DFT results

Crystal  Symmetry  Functional  Theoretical band gap [eV]
TaWCr4  F-43m  r2SCAN meta-GGA  0.00
Sc6NiAl2  P-62m  r2SCAN meta-GGA  0.00
Mg4KSb3  #123  HSE06 hybrid DFT  1.16
ZnCuRb2F6  #139  HSE06 hybrid DFT  4.63
V2CoSe4  #12  HSE06 hybrid DFT  0.95
Zn6RhLa2  #164  r2SCAN meta-GGA  0.00
Co3CaSi4O12  #1  HSE06 hybrid DFT  4.03
YInS3  R-3  HSE06 hybrid DFT  2.80
BiRbCs2  #194  HSE06 hybrid DFT  0.36
LiCs2Cl3  #15  HSE06 hybrid DFT  6.46
Mo3TlO8  #12  r²SCAN+U  2.44
Al3CuY3  #12  r2SCAN meta-GGA  0.00